LAK + Boltzmann transport with a constant mean free path run on C15 LaPt2 (Fd-3m, cubic), r2SCAN structure (remark: the same calculation in r2SCAN missed its lab check) finished: apparent carrier density from the size of the mean Hall coefficient at 295 K = 0.376 ×10²² cm⁻³, Hall mobility at 295 K per nm of mean free path = 6.55 cm²/(V s)
a collision-limit estimate on r2SCAN-D4//PBE0-D3(BJ) run on gas-phase reaction Rh(Me-amd)(CO)2 → Rh(CO)2 + Me-amd, Me-amd: N,N'-dimethylacetamidinato (remark: not checked against measurements) finished: log10 of an upper bound on the high-pressure rate constant in s⁻¹ (200 °C) = -20.4, log10 of an upper bound on the high-pressure rate constant in s⁻¹ (300 °C) = -13.3, log10 of an upper bound on the high-pressure rate constant in s⁻¹ (400 °C) = -8.3
ωB97M(2)//PBE0-D3(BJ) run on gas-phase reaction [WH5]2 → 2 WH5 (remark: not checked against measurements; far from the other functionals) finished: dissociation enthalpy at 298 K = 425.3 kJ/mol
scalar-relativistic LDA run on isolated neutral Pd–La atom pair, lowest electronic state found, relative to the separate atoms (remark: not checked against measurements) finished: interaction energy (1.4 Å apart) = 33.21 eV, interaction energy (1.5 Å apart) = 18.52 eV, interaction energy (1.6 Å apart) = 9.209 eV, interaction energy (1.8 Å apart) = -0.472 eV, interaction energy (2 Å apart) = -4.083 eV, interaction energy (2.2 Å apart) = -5.133 eV
PBEsol run on magnesium-doped wurtzite ZnO (50% of cation sites), (0001) film at -1% biaxial strain, one quasi-random Zn24Mg24O48 cell (remark: the same calculation in r2SCAN+rVV10 missed its lab check) finished: optical permittivity perpendicular to c = 3.74, optical permittivity along c = 3.85
ωB97X-D3(BJ) run on gaseous GeH2Cl⁺, singlet, cation of: chlorogermyl radical finished: Ge-H distance (center to ligand) = 1.516 Å, Ge-Cl distance = 2.040 Å, Cl-Ge-H angle = 117 degrees, H-Ge-H angle = 127 degrees
harmonic transition-state theory on rev-vdW-DF2 run on the reaction CHCHCHCHCC* → CCHCHCHCC* + H* on Cu(111) (remark: this method missed its lab check on barriers) finished: log10 of the forward rate constant in s⁻¹ (200 °C) = 5.5, log10 of the forward rate constant in s⁻¹ (300 °C) = 6.8, log10 of the forward rate constant in s⁻¹ (400 °C) = 7.8, log10 of the backward rate constant in s⁻¹ (300 °C, per site at unit coverages) = 7.2
HSE06 run on Pt_i (intralayer) in free-standing monolayer 2H-WSe2 (remark: the same atoms are lower as another defect; not checked against measurements) finished: binding energy of the free neutral atom to the sheet (positive if bound) = 0.55 eV
PBE0-D4//rev-vdW-DF2 run on gaseous Mo2Cl10 in the saturated vapor over solid Mo2Cl10, molecular crystal, space group P-1, 1 formula unit per primitive cell (remark: the same calculation in rev-vdW-DF2 missed its lab check on differences between like compounds; melting and decomposition are ignored; the crystal has an imaginary mode; the crystal's vibrations may need more k-points; the crystal's electronic state is unsure) finished: mole fraction (at the temperature where the vapor pressure is 1 Torr) = 2e-05
ωB97M-V//ωB97X-D3(BJ) run on gaseous CrCl4⁻, anion of: chromium tetrachloride finished: ground-state spin multiplicity = 4
ωB97M-V//ωB97X-D3(BJ) run on gaseous ReF5, name: rhenium pentafluoride (remark: not checked against measurements) finished: vertical ionization energy = 10.86 eV, adiabatic ionization energy = 10.43 eV, vertical electron affinity = 2.19 eV, adiabatic electron affinity = 3.36 eV, anion vertical detachment energy = 4.22 eV
ωB97M-V//ωB97X-D3(BJ) run on the gas-phase dissociation CCl2I2⁺ (rearranged) → CClI2 + Cl⁺ (remark: not checked against measurements) finished: dissociation energy at 0 K = 6.63 eV
HSE06 on r2SCAN geometries run on amorphous In-Ga-Zn oxide (In:Ga:Zn = 3:1:1), O atom (neighbours Zn at 2.10 Å (which has 4 O), In at 2.11 Å (6 O), In at 2.11 Å (5 O); 2.42 Å from the defect) at interstitial H (charge 0; as H on metal; nearest metals Zn at 1.7 Å, Zn at 2.0 Å, In at 2.9 Å, In at 3.0 Å and In at 3.2 Å) (remark: a learned potential made the glass; the structure isn't a minimum in HSE06; this form is never the stable one in HSE06) finished: isotropic ¹⁷O hyperfine coupling = -30.4 MHz, principal ¹⁷O hyperfine value (smallest in size) = -5.3 MHz, principal ¹⁷O hyperfine value (middle in size) = -5.5 MHz, principal ¹⁷O hyperfine value (largest in size) = -80.4 MHz
r2SCAN+rVV10 run on P-doped amorphous SiO2 (PSG) with eight Si atoms for every P atom (simulation cell Si32P4O74), reaction Si-O + HCl → Si-Cl + H-O of one molecule with one Si-O bond, at one 1.63 Å bond picked for a low product, with the attacked Si bonded to 4 O, and the leaving O to 2 Si at an angle of 137° to the bond, in the product (remark: the glass is a bond-switching model) finished: distance from the attacked Si to the leaving O = 3.26 Å, distance from the attacked Si to the molecule's Cl = 2.03 Å, distance from the molecule's Cl to the transferred H = 5.06 Å, distance from the leaving O to the transferred H = 0.97 Å
ωB97M-V//ωB97X-D3(BJ) run on gaseous Nb(vinyl)F4, name: tetrafluoro(vinyl)niobium finished: C 2p share of the orbital emptied by vertical ionization = 90 %, share of the orbital emptied by vertical ionization that lies outside the free atoms' occupied shells = 4 %, root-mean-square radius of the orbital emptied by vertical ionization = 1.4 Å
RPBE//rev-vdW-DF2 run on cyclo[C(CHC)CHCHCHCH]* → CHCHCHCHCCHC* on Ni(111) (remark: not checked against measurements) finished: reaction energy (each species adsorbed separately) = 0.71 eV